Q: What does DFT (PBEsol) give for the (10-10) surface of Pb3S2Se in P-3m1 (14.6 Å film)?
A: The electron affinity χ is 4.10 eV.

Task: estimate the RPBE+D3 result for the (001) surface of rock-salt MgS in Fm-3m (12.9 Å film).
Answer: electron affinity χ 2.50 eV

Task: estimate the rSCAN result for a sheet of BiSbSeTe2 in R3m (3 layers) (remark: doubtful).
Answer: electron affinity χ 4.48 eV

Task: estimate the DFT (PBE) result for the ordered Mg0.5Hg0.5O (11-20) surface in P3m1, trigonal (d_slab = 5.1 Å).
Answer: electron affinity χ 3.58 eV

Q: What does PBEsol+D3(BJ) give for a 2D form of H5As3O10 in P-1, triclinic (2-layer stack)?
A: The electron affinity χ is 3.83 eV.

Task: estimate the PBE0@PBE result for the 4H-SiC (10-10) surface (8.0 Å layer with hydrogen surface passivation).
Answer: electron affinity χ 1.58 eV

Task: estimate the RPBE result for the ordered Sn0.5Ge0.25Si0.25 (11-20) surface in R3m, rhombohedral (8.6 Å layer with hydrogen surface passivation).
Answer: electron affinity χ 3.47 eV

Task: estimate the DFT (PBE) result for the ordered Cd0.5Zn0.5S (11-20) surface in P3m1, trigonal (d_slab = 5.9 Å).
Answer: electron affinity χ 3.91 eV

Task: estimate the DFT (PBEsol) result for the (110) surface of TaNO in C2/m (7.4 Å film).
Answer: electron affinity χ 4.11 eV

Q: What does LAK give for a sheet of InS in R3m (2 layers)?
A: The electron affinity χ is 4.35 eV.

Q: What does hybrid DFT (HSE06) give for the (010) surface of Ge2BiSbTe5 in Cm (9.2 Å film) (remark: doubtful: the step to a band edge, which was taken from another method's bands, may not hold here)?
A: The electron affinity χ is 4.70 eV.

Measurements on BeO (P63mc) find an electron affinity of 1.5 eV.
Task: estimate the SCAN result for the (11-20) surface of wurtzite BeO in P63mc (10.8 Å film).
Answer: electron affinity χ 0.92 eV